First-principles data

When C incorporated on the O sublattice (C_{O}) in A-lanthanum sesquioxide (M_tot = 0 μ_B at q = +6, M_tot = 1 μ_B at q = +5, metastable state at q = +5) is calculated with HSE (remark: it has rearranged away from the named sites; one charge is never the lowest (negative U); an unsure charge correction; one vibration describes it poorly; such values missed their lab check), the Huang Rhys factor (charge +6, from the geometry of charge +5) is 53, the effective phonon energy (charge +6, along the +6/+5 configuration coordinate) is 17 meV, the Huang Rhys factor (charge +5, from the geometry of charge +6) is 52, the effective phonon energy (charge +5, along the +6/+5 configuration coordinate) is 18 meV and the emission width at 0 K (electron capture at charge +6) is 0.38 eV.
When the Si-Si pair (Si_{Hf}–Si_{Hf}) in m-hafnium(IV) oxide (M_tot = 0 μ_B at q = -2, M_tot = 1 μ_B at q = -3, metastable state at q = -2) is calculated with DD-r2SCAN (remark: a lower electronic state was found; one charge is never the lowest (negative U); the pair isn't bound at some charges; one vibration describes it poorly; such values missed their lab check), the Huang Rhys factor (charge -2, from the geometry of charge -3) is 52, the effective phonon energy (charge -2, along the -2/-3 configuration coordinate) is 43 meV and the effective phonon energy (charge -3, along the -2/-3 configuration coordinate) is 32 meV.